With GGA-PBEsol, we obtain for ringwoodite (Mg$_{2}$SiO$_{4}$) (-3% biaxial strain parallel to (001)) (remark: doubtful) a harmonic mean of the directional hole effective masses of 3.746 m0.

Calculations on tetragonal TiSn$_{2}$Ba$_{3}$O$_{9}$ (P4/mmm) (+1.6% biaxial strain parallel to (100)) with r²SCAN yield a harmonic mean of the directional hole effective masses of 1.798 m0, a strain-induced change in total energy of 6.463 meV atom⁻¹ and a mean in-plane stress σ$_{∥}$ (positive = tensile) of 4.901 GPa.

With GGA-PBE, we obtain for tetragonal Al$_{2}$YLaO$_{6}$ (I$\bar{4}$2m) (-2% biaxial strain parallel to (001)) (remark: doubtful) a harmonic mean of the directional hole effective masses of 0.971 m0.

Calculations on orthorhombic GaAlPAs (Pmc2$_{1}$) (under +3.6% shear between [001] and [010]) with GGA-PBEsol yield a harmonic mean of the directional hole effective masses of 0.259 m0, a strain-induced change in total energy of 3.078 meV atom⁻¹ and a shearing stress of 1.272 GPa.